crystal; space group; case; functional; remark; magnetization M [μB/atom]; expt.
ZrVO4; P-4m2; -; DFT (PBEsol); -; 0.17; -
Sn6Mn6Hf; P6/mmm, #191; (0001) in-plane biaxial strain of -0.75%; DFT (PBE); -; 1.00; -
Sb2Sr2CaFe2O8; I4/mmm, #139; -; optB86b-vdW+U; -; 0.52; -
MnCo; Pm-3m, #221; -; RPBE; -; 2.03; -
Cr2Ni2La8O17; C2, #5; -; PBE+U; -; 0.34; -
VSeTe; -; 2D sheet, with the lattice vectors of MoSeTe; DFT (PBE); -; 0.33; -
TiIn2MnO6; P-6m2, #187; -; revPBE; -; 0.40; -
AgPtMnF6; Cc; -; PBE+U; -; 0.00; -
MnGa; P213; -; DFT (PBE); -; 1.12; -
FeNi3; P2/m, #10; -; DFT (PBE); -; 1.14; FeNi3 (Cu3Au type, Pm-3m): saturation moment per atom = 1.2 μB (ordered, approximate)
ordered Sr0.5Ca0.5MnBi2; P4mm, #99; -; DFT (PBE); not the ground state; 0.97; -
VZrN2; P4/mmm, #123; -; DFT (PBE); not the ground state; 0.37; -
Sn2VS2Se4; C2/m, #12; -; PBE+D3(BJ); -; 0.12; -
LiFeC2O6; R32; +1.5% uniaxial strain along [0001], other dimensions held; PBE+U; -; 0.50; -
NiSnO2Cl2; -; sheet, -0.75% uniaxial strain along a shortest lattice vector; PBE+U; -; 0.33; -
PdCoFe2; Pmmm, #47; -; DFT (LDA); -; 1.77; -
VMoS2Se2; P-6m2, #187; (0001) in-plane biaxial strain of -1.2%; PBE+D3(BJ); -; 0.13; -
Fe2CoNi; Fm-3m; -; DFT (r2SCAN); -; 2.16; -
Cr3Si; Fm-3m; -; DFT (PBEsol); -; 0.24; -
FeMnGe4; I422, #97; (100) in-plane biaxial strain of +2%; DFT (PBE); -; 0.44; -
AlMn2P; P21, #4; -; DFT (PBE); -; 0.50; -
TaTiPb2O6; P4/mmm, #123; -; TPSS; doubtful; 0.07; -
CoFe2Rb3F9; P4/mmm, #123; -; PBE+U; -; 0.33; -
ZnNi5O8; F-43m, #216; -; PBE+U; -; 0.14; -